Simulation summary

| Crystal | Symmetry | System | Method | Remark | Change in cell volume [%] |
|---|---|---|---|---|---|
| Mn5Ir4 | I4/mmm | at 12 GPa | DFT (PBEsol) | not the ground state | -7.851 |
| InGa2BSb4 | R3m | at 1 GPa | DFT (r2SCAN) | - | -1.728 |
| Mo1 N2 Nb1 | R-3m, #166 | at 9 GPa | DFT (r2SCAN) | - | -2.541 |
| CuPt-ordered InAs0.5Sb0.5 | - | at 6 GPa | DFT (r2SCAN) | - | -9.272 |
| Ta8Co3NiAl12 | R-3m | at 5 GPa | DFT (r2SCAN) | - | -2.511 |
| Hg7 Se6 Te1 | R3m, #160 | at 1 GPa | DFT (r2SCAN) | - | -1.959 |
| Cl2 F6 Fe1 | R-3, #148 | at 3 GPa | r²SCAN+D3(BJ) | - | -9.745 |
| δ-MoN | P63mc, #186 | at 20 GPa | DFT (r2SCAN) | - | -5.016 |
| Au1 Bi3 Co1 Cu1 | P-3m1, #164 | at 1.5 GPa | DFT (r2SCAN) | - | -1.631 |
| C8H7NO2 | P21, #4 | at 1 GPa | r²SCAN+D3(BJ) | - | -8.641 |
| Ba3Nb2TiO9 | P-3m1 | at 20 GPa | DFT (r2SCAN) | - | -8.685 |
| N7 Nb2 Ti3 V2 | R3m, #160 | at 20 GPa | DFT (r2SCAN) | - | -5.521 |
| As1 Cu3 S4 | I-42m, #121 | at 3 GPa | DFT (r2SCAN) | - | -3.290 |
| CrBiTe2 | R-3m | at 4.5 GPa | DFT (PBEsol) | - | -9.048 |
| Cu1 Ga1 O1 Se1 | P3m1, #156 | at 10 GPa | DFT (r2SCAN) | - | -9.841 |
| Ca1 Ga1 Sn1 | P63/mmc, #194 | at 2 GPa | DFT (r2SCAN) | - | -4.029 |